DFT results

TaSn₂PtSe₈ in Pm, #6, neutral Se-site vacancy (site 6 of 8), 36-atom cell by HSE06+D3(BJ) => electronic density of states near the Fermi level (within about 0.4 eV) 0.161 states/eV per atom
Ca₂Zn₃Ga₄Al in P4̄m2, #115, substitutional Ge on the Al site, 1 in 4 by HSE06 => electronic density of states near the Fermi level (within about 0.4 eV) 0.240 states/eV per atom
La3AlO6 in Cmc21, Se substituting for O (site 3 of 4), 1 in 24 by DD-RSH-CAM => calculated maximum gap around the Fermi energy 6.148 eV, calculated electronic gap between occupied and empty levels 6.148 eV
Li₂TlI₃ in P4̄m2, #115, substitutional Hg on the Tl site, 1 in 4 by r2SCAN (remark: doubtful) => net spin magnetization integrated over the cell 0.333 μB, max. atomic spin moment ms 0.084 μB
calcium metaniobate (CaNb₂O₆) in C2/m, #12, (010) slab, 3.8 Å film by r2SCAN+D3(BJ)-ATM => surface energy γ 0.93 J m⁻²
ZrCoC in P6̄2m, #189 by vdW-DF-cx => electronic density of states near the Fermi level (within about 0.4 eV) 0.586 states/eV per atom, spin polarization ratio near the Fermi energy -1.77 %, max. atomic spin moment ms 0.734 μB
RbKI₂O₆ in Pm, #6, neutral interstitial H, 30-atom cell by r2SCAN => net spin magnetization integrated over the cell 1 μB
VNi₃ (100) in Pmmn, #59, 8.1 Å film by r2SCAN => surface energy γ 2.47 J m⁻²
Cr₂TiO₄ in Fddd, #70, neutral Cr on the Ti site, 28-atom cell, from the pure elements by HSE06 => E_f 4.17 eV
Si5C7 in Pmm2, Bi substituting for Si (site 4 of 5), 1 in 20 by r2SCAN => unit-cell parameter a 2.969 Å, unit cell dimension b 3.030 Å, unit-cell edge length c 13.46 Å, mean dopant-site bond length (CN = 4) 2.179 Å, ΔV_atom/V_atom 2.947 %
MgIr₈ (110) in I4/mmm, #139, 11.5 Å film by r2SCAN => electronic density of states near the Fermi level (within about 0.2 eV) 1.057 states/eV per atom
baddeleyite-type TiO2 in P21/c by HSE06 => calculated direct band gap 3.790 eV; vs experimental value: TiO2 (anatase, I41/amd): smallest direct gap 3.5 eV
MgNi₅Te₆ in P3̄1m, #162 by MACE-MPA-0 (machine-learned potential) => average volume per atom 19.9 A^3/atom
Mg2CoWO6 in R3, Ni substituting for Mg (site 1 of 2), 1 in 8 by r2SCAN0 => calculated maximum gap around the Fermi energy 4.704 eV, calculated electronic gap between occupied and empty levels 4.704 eV, net spin magnetization integrated over the cell 14 μB, max. atomic spin moment ms 2.697 μB
InCrGaF₆ in C2, #5, neutral Ga self-interstitial, 27-atom cell by PBEsol => net spin magnetization integrated over the cell 11 μB, max. atomic spin moment ms 3.159 μB
Hf₆CN₂ (112̄0) in P3̄1m, #162, 8.3 Å film by HISS => WF 3.49 eV
Zn₃Al₃As₂PS₃ in Cm, #8 by PBEsol => E_form -0.65 eV/atom
ScPt2Zn in I-4m2 by HSEsol => electronic density of states near the Fermi level (within about 0.2 eV) 0.263 states/eV per atom, average vF 7.392 10⁵ m/s
Tl₂MnSnCl₆ (112̄0) in R3̄, #148, 3.7 Å film by r2SCAN+rVV10 (remark: not the ground state; doubtful: it includes the strain energy of another functional's geometry) => surface energy γ 0.33 J m⁻²
Sc6Se2S3 in C2/m, (010) surface, 16.4 Å film by HSE06 => calculated energy gap 0.00 eV
In₈SeS₇ in Pm, #6, substitutional Br on the S site (site 1 of 7), 1 in 14 by PBEsol (remark: doubtful: it relaxed to a cell whose proportions differ from the given one's by over 8%) => substitutional energy 0.51 eV
Hf₂TiPd₂Ni₂As₄ in Pm, #6 by PBEsol => E_form -0.81 eV/atom
Mg₂Cd₃Se₂Te₃ (100) in Imm2, #44, 6.7 Å film by r2SCAN+rVV10 (remark: doubtful: the cells may differ in a second way, such as a distortion that only some of them made, so their differences needn't come from the stated change) => IP 5.62 eV
NbRh in P2/m by HSE12s => electronic density of states near the Fermi level (within about 0.4 eV) 0.761 states/eV per atom